DFT results

| crystal | space group | system | theory | remark | result |
|---|---|---|---|---|---|
| Nb3WVC5 | R3m, no. 160 | Nb_V^{0} defect, 40-atom cell, from the pure elements | PET-MAD-S 1.6 (machine-learned potential) | - | formation enthalpy -0.39 eV |
| TiNbMo4Ru2 | R-3m, no. 166 | (11-20) surface, 6.6 Å film | HISS | - | calculated bandgap energy 0.00 eV |
| CsBr3 | Pnma, no. 62 | (010) surface, 13.1 Å film | HISS+SOC | - | calculated bandgap energy 3.69 eV |
| RuZn3 | I4/mmm | (100) surface, 9.3 Å film | LDA | doubtful: it includes the strain energy of another functional's geometry | surface energy 2.43 J/m2 |
| WCuAl | P3_112, no. 151 | - | OFR2 | - | calculated bandgap energy 0.00 eV |
| V5Mo7 | C2/m, no. 12 | - | GGA-PBEsol | - | Debye temperature from elastic wave velocities 449.5 K |
| LiCrCoIO6 | R3, no. 146 | - | GGA-PBEsol | - | ΔEf -1.24 eV atom⁻¹ |
| Co4PdSe8 | I-4m2 | neutral Se vacancy (4-fold site), 26-atom cell | GGA-PBEsol | - | density of states within about 0.4 eV of the Fermi energy 0.676 states/eV per atom |
| Y2Zn6Ge3 | P31m, no. 157 | - | r²SCAN | - | density of states within about 0.4 eV of the Fermi energy 0.159 states/eV per atom |
| NaAg2TlSe2 | P-3m1, no. 164 | (11-20) surface, 4.5 Å film | HSE | - | calculated bandgap energy 2.00 eV |
| RuPt5 | P4/mmm, no. 123 | (101) surface, 8.0 Å film | HSE | doubtful: it includes the strain energy of another functional's geometry | surface energy 2.17 J/m2 |
| Heusler UNi2Sn | - | - | GGA-PBEsol | - | density of states within about 0.2 eV of the Fermi energy 1.326 states/eV per atom; mean Fermi speed 1.776 10⁵ m/s |